First-principles data

At the r2SCAN level, a neutral missing C atom (v$_{\mathrm{C}}$) in Hf$_5$C$_2$N$_3$ (No. 12) (30-atom supercell, referenced to the pure elements) (remark: doubtful: it includes the strain energy of another functional's geometry) shows a formation energy of 2.18 eV.
According to PBE+D3(BJ), neutral Sn on the Se site (Sn$_{\mathrm{Se}}$) (next to 3 Pt) in SnPtSe$_4$ (No. 164) (24-atom supercell, referenced to the pure elements) (remark: doubtful: it relaxed to a cell whose proportions differ from the given one's by over 8%) has a formation energy of 0.17 eV.
At the PBE level, a neutral missing Te atom (v$_{\mathrm{Te}}$) (site 2 of 3) in SnGe$_3$Te$_4$ (No. 8) (24-atom supercell, referenced to the pure elements) shows a formation energy of 1.85 eV.
According to PET-OMat-S (machine-learned potential), a neutral H interstitial in Ge3Si3N8 (P-6) (28-atom cell, from the pure elements) has a formation energy of 0.99 eV.
At the PBEsol level, a neutral missing Ga atom (v$_{\mathrm{Ga}}$) (site 1 of 2) in CaGa$_4$O$_7$ (No. 15) (24-atom supercell, referenced to the pure elements) (remark: doubtful: it includes the strain energy of another functional's geometry) shows a formation energy of 9.59 eV.
According to LDA, neutral P on the In site (P$_{\mathrm{In}}$) (next to 1 N) in In$_2$NP (No. 160) (28-atom supercell, referenced to the pure elements) (remark: doubtful: it includes the strain energy of another functional's geometry) has a formation energy of -0.21 eV.
At the vdW-DF-cx level, a neutral Cd-on-Sn antisite in CdZn3Sn2O8 (Imm2) (28-atom cell, from the pure elements) (remark: doubtful: it includes the strain energy of another functional's geometry) shows a formation energy of 4.33 eV.
At the r2SCAN level, a neutral O interstitial in MgCu2 (Fd-3m) (24-atom cell, Mg-rich) (remark: doubtful) shows a formation energy of -2.22 eV.